DFT results

Compound  Symmetry  Method  Remark  Bulk modulus [GPa]
Nb5Mo4Co  P4/mmm  DFT-PBEsol  -  228
ScZrCu4Ga2  P-6m2  PET-MAD-S 1.6 (machine-learned potential)  -  114
Co4NiIn5  P4/mmm  DFT-r2SCAN  doubtful  129
Fe4P2O11  P-1  SevenNet-l3i5 (machine-learned potential)  not the ground state  118
ordered Cd0.4Zn0.6Te0.1S0.3Se0.6  Pm  PET-OMat-S (machine-learned potential)  -  51
SrRhZn  P4/nmm  DFT-PBEsol  -  38
BaTaNb3O6  I4/mmm  SevenNet-l3i5 (machine-learned potential)  -  172
RhIr2Te6  C2/m  DFT-PBEsol  -  97
CsInBr3  R-3  MACE-MPA-0 (machine-learned potential)  -  14
CuAgTlAlS4  I-4  DFT-PBEsol  -  70
CdIrAl2  Cmcm  PET-MAD-S 1.6 (machine-learned potential)  -  103
Mg2ZnS2Se  Cmc2_1  PET-MAD-S 1.6+D3(BJ) (machine-learned potential)  -  62
Nb2CuSi2  Immm  PET-OMAD-S (machine-learned potential)  -  174
VIrRh4  Cmmm  DFT-PBEsol  -  300
V3MnRe2Co3Pt3  P-1  DFT-PBEsol  doubtful: it relaxed to a cell whose proportions differ from the given one's by over 8%  269
K4InBr5  I4/m  PET-OMAD-S (machine-learned potential)  -  16
Y2Cu3Ga2  C2/m  DFT-r2SCAN  -  91
YSc5Ni2Zn4  C2/m  MACE-MPA-0 (machine-learned potential)  -  74
Pd7Al3  C2/m  DFT-PBEsol  -  183
ordered MgSe0.5Te0.5  I-42d  DFT-r2SCAN  -  44
Au3CuIn  P2_1/c  DFT-PBEsol  -  135
LaIrGeN  P4/nmm  DFT-PBEsol  -  157
TaSi7C8  R3m  PET-OMAD-S (machine-learned potential)  -  209
ordered InP0.8Sb0.2  I-4  MACE-MPA-0 (machine-learned potential)  -  62
WFe2Al  P4/mmm  DFT-PBEsol  -  247
Sn2SiGeN4  Cm  PET-OMat-S (machine-learned potential)  -  111
La3Pd2CuAl3  P-62m  MACE-MPA-0 (machine-learned potential)  -  64
iron diindium tetrasulfide  I-42m  PET-OMat-S (machine-learned potential)  -  31
Pt3Ag2  I4/mmm  EAM (force field)  -  154
CdHgSeTe  Pmc21  DFT-PBEsol  -  46
Ba3SiGe2O9  R-3m  DFT-r2SCAN  -  134
In2GaTe2Se  I4mm  SevenNet-0 (machine-learned potential)  -  30